First-principles data

We ran r²SCAN on tetragonal Al2 Cu1 S4 (I-42m, no. 121) and found that its spectral width of the hyperbolic regime is 0.21 eV and its avg. Im ε_inter for λ from 800 to 2500 nm is 3.5.

When monoclinic Ga5 Pt2 Y4 (P2/m, no. 10) is calculated with r²SCAN, the spectral width of the hyperbolic regime is 0.00 eV and the avg. Im ε_inter for λ from 800 to 2500 nm is 44.

We ran r²SCAN on La2Mg2Ru (C2/c) and found that its spectral width of the hyperbolic regime is 0.00 eV and its avg. Im ε_inter for λ from 800 to 2500 nm is 37.

When PdInSn3 (C2/m) is calculated with r²SCAN, the spectral width of the hyperbolic regime is 0.00 eV and the avg. Im ε_inter for λ from 800 to 2500 nm is 76.

We ran r²SCAN on Y2Zn5Al3 (P-4m2) and found that its spectral width of the hyperbolic regime is 0.00 eV and its avg. Im ε_inter for λ from 800 to 2500 nm is 27.

When orthorhombic Ca5 Zn6 (Cmmm, no. 65) is calculated with r²SCAN, the spectral width of the hyperbolic regime is 0.00 eV and the avg. Im ε_inter for λ from 800 to 2500 nm is 31.

We ran r²SCAN on tetragonal B1 O5 Sr3 (I4/mcm, no. 140) and found that its spectral width of the hyperbolic regime is 0.00 eV and its avg. Im ε_inter for λ from 800 to 2500 nm is 2.4.

We ran r²SCAN on tetragonal Ag2 Mg1 (I4/mmm, no. 139) and found that its spectral width of the hyperbolic regime is 0.00 eV and its avg. Im ε_inter for λ from 800 to 2500 nm is 18.

When orthorhombic Au3 Cd1 Mg2 Y3 (Amm2, no. 38) is calculated with r²SCAN, the spectral width of the hyperbolic regime is 0.00 eV and the avg. Im ε_inter for λ from 800 to 2500 nm is 35.

When tetragonal Cu1 In4 Pd1 (P4/mmm, no. 123) is calculated with r²SCAN, the spectral width of the hyperbolic regime is 0.00 eV and the avg. Im ε_inter for λ from 800 to 2500 nm is 35.

When La2Pt3Al4Si (P-4m2) is calculated with r²SCAN, the spectral width of the hyperbolic regime is 0.00 eV and the avg. Im ε_inter for λ from 800 to 2500 nm is 39.

When rhombohedral Au1 In1 Pd2 Sc4 (R-3m, no. 166) is calculated with r²SCAN, the spectral width of the hyperbolic regime is 0.00 eV and the avg. Im ε_inter for λ from 800 to 2500 nm is 29.

We ran r²SCAN on Mg6InGa2 (Immm) and found that its spectral width of the hyperbolic regime is 0.00 eV and its avg. Im ε_inter for λ from 800 to 2500 nm is 64.

We ran r²SCAN on tetragonal As4 Pd1 Rh3 Sr2 (P-4m2, no. 115) and found that its spectral width of the hyperbolic regime is 0.00 eV and its avg. Im ε_inter for λ from 800 to 2500 nm is 33.

When tetragonal Ag1 Ge2 Te4 (P-42m, no. 111) is calculated with r2SCAN+rVV10, the spectral width of the hyperbolic regime is 0.00 eV and the avg. Im ε_inter for λ from 800 to 2500 nm is 5.0.

We ran r²SCAN on Pd8Zn3P2 (Cmmm) and found that its spectral width of the hyperbolic regime is 0.00 eV and its avg. Im ε_inter for λ from 800 to 2500 nm is 40.

When monoclinic Al1 Au4 Sn5 (C2/m, no. 12) is calculated with r²SCAN, the spectral width of the hyperbolic regime is 0.00 eV and the avg. Im ε_inter for λ from 800 to 2500 nm is 59.

We ran r²SCAN on orthorhombic Au1 La1 Zn2 (Amm2, no. 38) and found that its spectral width of the hyperbolic regime is 0.00 eV and its avg. Im ε_inter for λ from 800 to 2500 nm is 49.

When monoclinic Ag1 La8 Zn2 (C2/m, no. 12) is calculated with r²SCAN, the spectral width of the hyperbolic regime is 0.00 eV and the avg. Im ε_inter for λ from 800 to 2500 nm is 54.

When La2CuGa7 (P4mm) is calculated with r²SCAN, the spectral width of the hyperbolic regime is 0.00 eV and the avg. Im ε_inter for λ from 800 to 2500 nm is 47.

We ran r²SCAN on orthorhombic Ca1 Cu10 La1 (Pmmm, no. 47) and found that its spectral width of the hyperbolic regime is 0.00 eV and its avg. Im ε_inter for λ from 800 to 2500 nm is 42.

We ran r²SCAN on tetragonal Ag3 Ga1 Zn4 (P4/mmm, no. 123) and found that its spectral width of the hyperbolic regime is 0.00 eV and its avg. Im ε_inter for λ from 800 to 2500 nm is 43.

We ran r²SCAN on monoclinic Ba6 F1 O5 (C2/m, no. 12) and found that its spectral width of the hyperbolic regime is 0.00 eV and its avg. Im ε_inter for λ from 800 to 2500 nm is 0.19.

When orthorhombic Mo3 Ta13 (Amm2, no. 38) is calculated with r²SCAN, the spectral width of the hyperbolic regime is 0.00 eV and the avg. Im ε_inter for λ from 800 to 2500 nm is 24.